Simulation summary

crystal & space group & case & method & net spin moment [μB per atom] \\
\hline
TiCrCN & Cm, monoclinic & +0.75% biaxial strain in the (001) plane & LDA & 0.0 \\
Co3RhFe4 & P4/mmm, tetragonal & -1.2% biaxial strain in the (001) plane & GGA-PBEsol & 2.2 \\